Computed values

When the reaction O-H* + HfCp(NMe2)3 → O-Hf(C5H5)(NMe2)2* + HNMe2 (HfCp(NMe2)3 = (cyclopentadienyl)tris(dimethylamido)hafnium) on amorphous SiO2 surface with an OH density of 4.1 nm⁻² (1.45 nm² cell) is calculated with HSE06-D3(BJ)//r²SCAN+rVV10 (remark: r2SCAN+rVV10 missed its lab check on barriers; one patch of a glass that a learned potential made; the slab has a lower form), the transition-state energy referenced to the reactants at infinite separation is -1.66 eV and the largest barrier from a minimum on the path itself is 0.22 eV.

When the reaction O-H* + Ru(EtCp)2 → O-Ru(EtCp)* + EtCpH (Ru(EtCp)2 = bis(ethylcyclopentadienyl)ruthenium) at a full inhibitor layer of acetylacetone (enol) (bound by Hacac + OH* → C5H7O2* + H2O; 2.0 per nm²) on amorphous TiO2 surface with an OH density of 4.1 nm⁻² (1.46 nm² cell) is calculated with r²SCAN+rVV10 (remark: not checked against measurements; from a constrained structure, not a true saddle; one patch of a glass that a learned potential made), the transition-state energy referenced to the reactants at infinite separation is 2.03 eV, the surface reaction barrier starting from the adsorbed state is 3.16 eV and the TS energy on the inhibited surface relative to that on the uninhibited surface, each at its best site is 1.63 eV.

When the reaction Mo(NtBu)2(NMe2)2 → Mo(NtBu)2(NMe2)* + NMe2* (Mo(NtBu)2(NMe2)2 = bis(tert-butylimido)bis(dimethylamido)molybdenum) at a full inhibitor layer of bis(dimethylamino)dimethylsilane (bound by SiMe2(NMe2)2 → SiC4H12N* + C2H6N*; 1.1 per nm²) on bare TiN(100) (1.78 nm² cell) is calculated with rev-vdW-DF2//r²SCAN+rVV10 (remark: not checked against measurements), the transition-state energy referenced to the reactants at infinite separation is 0.88 eV, the surface reaction barrier starting from the adsorbed state is 1.59 eV and the TS energy on the inhibited surface relative to that on the uninhibited surface, each at its best site is 3.06 eV.

When the reaction SiH3(NSi2H6) → SiH2(NSi2H6)* + H* at a full inhibitor layer of aniline (bound by aniline → C6H6N* + ½ H2; 2.0 per nm²) on clean tungsten (110) surface (1.48 nm² cell) is calculated with r²SCAN+rVV10 (remark: not checked against measurements; from a constrained structure, not a true saddle), the transition-state energy referenced to the reactants at infinite separation is -3.98 eV and the TS energy on the inhibited surface relative to that on the uninhibited surface, each at its best site is 2.94 eV.